According to rev-vdW-DF2, the band of the bend of OH bonded to Ga and In (the lower in wavenumber of 2 such; one mode per cell) at the reacting site after the step O-H* + TiCl4 → O-TiCl3* + HCl on amorphous InGaZnO4 with 6.9 OH per nm² (1.2 nm² cell) (remark: such values missed their lab check in r2SCAN+rVV10; one small patch, and a learned potential made the glass; the product may have lower forms) has a vibrational frequency in the harmonic approximation of 583 1/cm.
At the r2SCAN+rVV10 on rescaled r2SCAN geometries level, a B_i center in tantalum [P42/mnm, #136] (energetically favored site, boron surrounded by 7 Ta, supplied by B2H6 decomposition giving off H2) (remark: the same calculation in r2SCAN missed its lab check on heats of solution) shows a solution energy E_sol excluding zero-point energy of -0.39 eV and a ΔE_sol (with r2SCAN ZPE correction) of -0.73 eV.
According to r2SCAN+rVV10, the reaction Se-Se + HCl → Se-Cl + H-Se of one molecule with one Se-Se bond in amorphous GeSe2 (at one 2.34 Å bond picked for a low transition state and for a low product, with the attacked Se bonded to 1 Se and 1 Ge, and the leaving Se to 1 Se and 1 Ge at an angle of 101° to the bond, before the molecule comes) (remark: a learned potential made the glass) has a Bader charge on the attacked Se atom of -0.24 e and a QTAIM charge of the leaving Se atom of -0.21 e.
At the RPBE on r2SCAN geometries level, copper diffusion by exchange with a vacancy in tantalum nitride [P-62m, #189] (occupying the Ta lattice site, associated with a missing Ta atom) (remark: not checked against measurements; may not be converged with the cell's size) shows a binding energy of the solute–vacancy pair (positive values mean binding) of -0.34 eV.
According to ωB97X-D3(BJ), the reactant complex of the gas-phase ligand exchange NbH3F2 + BH3 → NbH4F + BH2F (singlet) has a bond order (Mayer) of the shorter extra hydrogen–boron bond joining the two reactants of 0.68, a H–B bond length for the longer additional bond between the two reactants of 1.27 Å, a H-B Mayer bond index for the longer of the additional bonds between the reactant fragments of 0.65 and a total Hirshfeld charge of the reactant 1 fragment of 0.19 e.
At the ωB97M-V//ωB97X-D3(BJ) level, the product complex of the gas-phase ligand exchange Sn(N(CH3)2)4 + Al(CH3)3 → Sn(N(CH3)2)3(CH3) + Al(N(CH3)2)(CH3)2 (singlet spin state) (remark: not checked against measurements) shows an enthalpy at 298 K with respect to the infinitely separated reactants of -209.9 kJ/mol.
According to rev-vdW-DF2//r2SCAN+rVV10, the reaction O-H* + MoCl5 → O-MoCl4* + HCl (first ligand exchange) on hydroxylated (-111) surface of monoclinic HfO2, bearing 2.3 terminal and 2.3 bridging OH groups per square nanometre (1.31 nm² slab cell) (remark: not checked against measurements) has an E(separated products) − E(separated reactants) of -1.88 eV, a reaction energy excluding product desorption (separated reactants to adsorbed products) of -2.43 eV and a desorption energy of the gas-phase product of 0.55 eV.
According to r2SCAN with semicore states, an O atom (bonded to 1 Ga and 3 Zn at 1.84 to 2.20 Å) in amorphous oxide with a metal composition of In:Ga:Zn = 2:1:3 (undefected host, quenched structure no. 5) (remark: such values missed their lab check; a learned potential made the glass; the sign means little, as η is near 1) has a ¹⁷O QCC (C_Q) of 1.78 MHz.
According to PBEsol ΔSCF on r2SCAN+rVV10 geometries, a surface Zr atom (bonded to 7 O, and to F of the adsorbate; 1.2 Å below the adsorbate-free surface's top heavy atom) beside intact adsorbed hexafluorobutadiene on hydroxylated monoclinic ZrO2(-111), with 4.5 bridging OH per nm² (coverage 0.75 per nm²) (remark: its lab check passed, but had no case like this; less sure for a transition metal in a compound) has a ΔBE(Zr 3d5/2) vs. the substrate peak of 0.55 eV.
According to HSE06 (partly with r2SCAN force constants) + T-matrix and Boltzmann transport, a Zn_i center in corundum-type gallium oxide (q = +2, defect density 1×10²⁰ cm⁻³, without phonon-carrier scattering, orientational average) (remark: the same calculation in r2SCAN missed its lab check on dopants that give free carriers; the defect's scattering is probably a little low) has a κ_ph at T = 200 K of 17.9 W/(m·K), a κ_ph at T = 400 K of 9.05 W/(m·K) and a κ_ph at T = 600 K of 6.26 W/(m·K).
According to HSE06 on r2SCAN geometries, a Ga atom (bonded to 4 O; 2.90 Å from the defect) at an O vacancy (charge 0; the missing O was bonded to 3 Ga; nearest metals Ga at 1.5 Å, Ga at 1.5 Å, Ga at 2.4 Å, Ga at 2.9 Å and Ga at 3.3 Å) in amorphous ternary oxide containing gallium and zinc in a mole ratio of 5 to 1 (remark: such values missed their lab check; a learned potential made the glass) has a ⁷¹Ga C_Q of 29.2 MHz.
At the PBEsol on HSE06 geometries level, interstitial H (charge +1; 4.8 Å into the amorphous SiO2 from the interface; nearest its centre are H at 0.0 Å, O at 1.0 Å and O at 1.4 Å) in a stack of SiO2/Si(001) under 1.5% biaxial compressive strain (remark: atoms' shifts narrowly missed their lab check; one small model of the interface) shows a defect-induced initial-state O 1s core-level shift for one atom 1.0 Å from the defect center of 2.92 eV, a defect-induced initial-state O 1s core-level shift for one atom 1.4 Å from the defect center of 1.86 eV, a defect-induced initial-state Si 2p core-level shift for one atom 2.3 Å from the defect center of 1.45 eV, a defect-induced initial-state O 1s core-level shift for one atom 2.4 Å from the defect center of 1.29 eV, an initial-state ΔBE(Si 2p) due to the defect (single atom, lower ΔBE of 2 site types 2.4 Å from defect center) of 1.24 eV and a defect-induced initial-state Si 2p binding-energy shift for one atom 2.4 Å from the defect center (higher-valued of 2 site types at that distance) of 1.36 eV.
At the rev-vdW-DF2//r2SCAN+rVV10 level, the removal of one surface atom as AlCl3(g) on initially bare amorphous Al2O3 surface after substitution of 2 Cl for each of 5.4 O atoms per nm² (lateral cell area of 1.11 nm²) (remark: not checked against measurements; a rebuilt layer, which a real surface needn't reach; an upper bound; one patch of a glass that a learned potential made) shows an energy of removal at the most favourable site found, using surface ligands where any are needed of 2.37 eV.
According to transition-state theory on RPBE with r2SCAN+rVV10's prefactor, a single In adatom on TiN(111), with a full layer of F in the places of the next N (remark: the same calculation in r2SCAN+rVV10 missed its lab check on barriers; an idealized termination; only a scale, as the barrier is under 3 kT) has a surface-diffusion hop rate per path, lowest-barrier direction, 25 °C of 1.6e+11 s⁻¹, a surface-diffusion hop rate per path, lowest-barrier direction, 100 °C of 2.4e+11 s⁻¹, a surface-diffusion hop rate per path, lowest-barrier direction, 250 °C of 3.8e+11 s⁻¹ and a surface-diffusion hop rate per path, lowest-barrier direction, 400 °C of 4.9e+11 s⁻¹.
According to RPBE, the Σ59 (553)[1-10] symmetric tilt grain boundary in fcc Cu (pulled along its normal at 0 K with the lateral lattice held, 50-site bicrystal 2.5 Å across at its narrowest with boundaries 12 Å apart) (remark: not checked against measurements) has a relative change in ideal tensile strength versus bulk loaded along the same direction in the primitive cell of -47.1 %.
According to r2SCAN, the (O_S + Cl_S) complex in molybdenite (molybdenum disulfide) [P63/mmc, #194] (2H polytype, at the measured lattice, charge +1, C3v symmetry, local vibrational mode: the 3rd highest of 3, mostly of atoms other than the defect's O, in a phonon gap) (remark: its lab check passed, but had no case like this) has a vibrational frequency in the harmonic approximation of 247 1/cm.
According to rev-vdW-DF2, CH3CHNH adsorbed on Pt(111) (remark: this method missed its lab check on binding energies) has a harmonic free energy of adsorption at 10 Pa and 200 °C of -0.08 eV, a harmonic free energy of adsorption at 10 Pa and 300 °C of 0.20 eV and a harmonic free energy of adsorption at 10 Pa and 400 °C of 0.48 eV.
According to optB88-vdW//rev-vdW-DF2, the reaction Al(iPr-amd)I2* → AlI2* + iPr-amd* on Al/Cu-terminated η2-CuAl(001) (axes b < c < a) (iPr-amd: N,N'-diisopropylacetamidinate) (remark: this method puts whole depositions too far uphill) has a reaction energy at infinite separation of the adsorbed species of -0.12 eV.
At the PBEsol level, the band of the bend of GeH bonded to B and two Ge (mixed with the Ge-B stretch of BH2 bonded to two Ge; skeletal bend at GeH bonded to B and two Ge; the lower in wavenumber of 2 such; one mode per cell) at the reacting site after the step BH3(g) → BH2* + H* (at the two atoms of one dimer (bare Ge and bare Ge)) on pristine Ge(001)(2×1) (lateral cell size 2.6 nm²) (remark: other bonds also changed, which the equation doesn't show; the product may have lower forms) shows a vibrational frequency in the harmonic approximation of 474 1/cm.
At the r2SCAN+rVV10 level, a bilayer of HfSSe (S-Hf-Se from the bottom) on HfSSe (Se-Hf-S from the bottom) sliding from AcB CaB to AcB AbC stacking (stacking order: bottom → top, anions: uppercase) (remark: not checked against measurements) shows a sliding barrier per area ΔE/A of 1.045 meV/Å^2, a maximum interlayer shear stress of 245 MPa, a 2D stiffness coefficient C11 of a single layer of 84.5 N/m and a 2D stiffness coefficient C12 of a single layer of 15.9 N/m.
According to r2SCAN+rVV10//rev-vdW-DF2, the sublimation 1/4 Cu4(C6H6F9O3P)4(O2CCF3)4(s) → CuC8F12H6O5P(g) (C6H6F9O3P has SMILES FC(F)(F)COP(OCC(F)(F)F)OCC(F)(F)F) (molecular crystal, space group C2/c, 2 formula units per primitive cell, an ordered model of a disordered crystal) (remark: the same calculation in rev-vdW-DF2 missed its lab check on differences between like compounds) has a sublimation energy excluding zero-point and thermal contributions of 192.1 kJ/mol and a heat of sublimation at 298 K (approximated as static energy − 2RT) of 187.1 kJ/mol.
At the PBEsol level, antipolar o-ZrO2 (Pbca) with 3.12% Be cation substitution compensated by 1.56% vacancies on the O sublattice (lattice-matched to the polar phase's (111) plane under -2% biaxial strain, own minimum-energy orientation, cation disorder from a single Zr31BeO63 SQS) (remark: not checked against measurements) shows a calculated band gap (counting any defect levels) of 3.68 eV.
According to r2SCAN, F trapped at a vacancy in V [Im-3m] (vacancies in equilibrium, under 1 bar each of HF and H2, if no compound forms) (remark: not checked against measurements; run without spin, though r2SCAN would give the crystal moments) has a log₁₀ c_eq (dissolved F atoms per host atom, T = 100 °C) of -25.2, a log₁₀ c_eq (dissolved F atoms per host atom, T = 400 °C) of -15.7 and a log₁₀ c_eq (dissolved F atoms per host atom, T = 800 °C) of -11.2.
At the rev-vdW-DF2 on r2SCAN+rVV10 geometries level, the reaction Si-N + H2 → Si-H + H-N of one molecule with one Si-N bond in amorphous Si46N32C26H28 (SiCN:H, [H] = 21 at.%) (N bound to 3 Si is displaced from Si with 2 N and 2 C ligands, at a single representative 1.74 Å bond forming Si–N–Si angles of 90° and 129°) (remark: barely checked against measurements; the glass is a bond-switching model; other bonds change too; this glass's gap and easiest reactions may be those of defects; probably about 0.2 eV too low, to judge by coupled cluster on molecules; the highest of 2 saddles; the attacked bond doesn't fully break) shows a transition-state energy relative to the gas-phase molecule and pristine glass of 2.39 eV and an E_a (from the molecule's lowest state next to the bond) of 0.85 eV.
At the rev-vdW-DF2 level, F adsorbed on free-standing single-layer 2H-WTe2 (remark: such values missed their lab check) shows a transition level ε(+/-) measured from the VBM of 0.22 eV, a transition level ε(+/-) measured down from the CBM of 0.88 eV and a (+1/-1) charge transition level relative to the vacuum level of -4.68 eV.
According to r2SCAN, an O atom (bonded to 3 In; 2.56 Å from the defect) at interstitial H (charge -1; as H on metal; nearest metals Zn at 1.7 Å, Zn at 1.7 Å, In at 3.2 Å, In at 3.2 Å and Zn at 3.5 Å) in amorphous oxide with a metal composition of In:Ga:Zn = 2:1:2 (remark: not checked against measurements; a learned potential made the glass; usually not the lowest form at this charge; without the cell's charged background, about 0.2 eV higher per unit of positive charge; with the core hole its sign may differ) has an O 1s BE shift (initial state only) vs. mean O BE of the defect-free film of -0.41 eV and an initial-state O 1s core-level shift (CLS) from the same atom's binding energy in the pristine structure of -0.04 eV.
At the r2SCAN level, iridium diffusion by exchange with a vacancy in hafnium nitride [Fm-3m, #225] (occupying the Hf lattice site, associated with a missing Hf atom) shows an iridium Bader net charge in the minimum-energy state of -0.14 e, a m_Ir, lowest-energy state of 0 μB, a defect relaxation volume in the ground state of 3.2 Å^3 and a d_min(Ir-N) in the lowest-energy configuration of 1.99 Å.
According to RPBE, one W atom adsorbed on two Ir monolayers grown pseudomorphically on Ru(0001) (remark: the same calculation in r2SCAN+rVV10 missed its lab check on metal adatoms; the added element's arrangement is assumed) has an atomic adsorption energy with respect to the isolated atom (negative means binding) of -6.609 eV.
At the LAK on r2SCAN geometries level, an In atom (bonded to 5 O; to 6 O without the defect; 2.41 Å from the defect) at an O vacancy holding one H (charge +1; as H on metal; the missing O was bonded to 3 In; nearest metals In at 2.0 Å, In at 2.3 Å, In at 2.4 Å, In at 3.1 Å and In at 3.2 Å) in amorphous ternary oxide containing indium and zinc in a mole ratio of 2 to 1 (remark: such values missed their lab check, which had only other elements; a learned potential made the glass; the structure isn't a minimum in HSE06) shows a ¹¹⁵In quadrupole coupling C_Q (eQV_zz/h) of -309 MHz.
According to rev-vdW-DF2, the reaction Co(CO)4* → Co(CO)3* + CO* on Al/Co-terminated CoAl(110) precovered with 2.2 CH3CH(CH2)CH3 per nm² (0.91 nm² cell) has a Co-C separation at the saddle point for the dissociating bond of 2.50 Å, a magnitude of the TS imaginary frequency with the slab atoms held fixed of 64 1/cm, a net QTAIM charge on the adsorbate in the transition state of -1.36 e and a ZPE difference between transition state and initial state of -0.01 eV.
At the r2SCAN+rVV10//rev-vdW-DF2 level, CH3O adsorbed on Mo(321) precovered with 7.2 Cl per nm² (1.11 nm² cell) (remark: the same calculation in rev-vdW-DF2 missed its lab check on clean surfaces) shows a ΔE_form with CH4, H2O and H2 gases as the energy reference of -0.48 eV and a change in adsorption energy relative to the clean surface (positive = weaker binding) of 0.41 eV.
According to RPBE, diffusion of nickel-site manganese via nickel vacancies in fcc nickel (path: the lowest for long-range travel) (remark: a rival form or path lies close; this method missed its lab check) has a lowest principal value of the elastic dipole difference, saddle point minus orientation-averaged ground state (positive = expansive) of -1.2 eV, an intermediate principal value of the saddle-point elastic dipole tensor relative to the orientation-averaged ground state (positive = expansive) of 0.1 eV and a maximum eigenvalue of the elastic dipole difference P_saddle − ⟨P_gs⟩, with ⟨ ⟩ the average over orientations (positive = expansive) of 7.4 eV.